Calculated properties

We ran rev-vdW-DF2 on a Ti3Ir(110) slab (#225) (11.0 Å slab) and found that its WF is 4.39 eV.
We ran PBEsol on Hg2MgCd5Te8 (Pm) and found that its crystallographic density D_x is 6.093 g/cm3, its average nearest-neighbor distance is 2.806 angstrom, its unit cell dimension a is 7.947 angstrom, its unit-cell parameter b is 4.602 angstrom, its unit cell dimension c is 15.21 angstrom and its lattice angle β of the conventional cell is 100.1 deg.